hexagonal dimolybdenum nitride (P6_3/mmc) by r2SCAN-L → electronic density of states near the Fermi level (within about 0.2 eV) 0.826 states/eV per atom
ZrTiPd2Cu2In2 (P-4m2) by HSE03+SOC → electronic density of states near the Fermi level (within about 0.2 eV) 0.359 states/eV per atom
L21 TiFe2Ga by MS2 → electronic density of states near the Fermi level (within about 0.2 eV) 0.949 states/eV per atom, mean magnitude of the group velocity on the Fermi surface 1.930 10⁵ m/s, spin polarization near the Fermi level -72.36 %, max. atomic spin moment ms 0.523 μ_B
tetragonal Sc3CoPd2 (P4/mmm) by PBEsol → electronic density of states near the Fermi level (within about 0.2 eV) 0.568 states/eV per atom, spin polarization near the Fermi level 6.00 %, max. atomic spin moment ms 0.582 μ_B
tetragonal Ti5Mo4Al (P4/mmm) by LDA → electronic density of states near the Fermi level (within about 0.2 eV) 1.343 states/eV per atom
tetragonal TlPd5As (P4/mmm) by r2SCAN → electronic density of states near the Fermi level (within about 0.2 eV) 0.157 states/eV per atom
orthorhombic RuNiCu2Al4 (Pmmm) by LDA → electronic density of states near the Fermi level (within about 0.2 eV) 0.348 states/eV per atom
Ta4Ti2C3 (P3m1) by r2SCAN-L → electronic density of states near the Fermi level (within about 0.2 eV) 0.728 states/eV per atom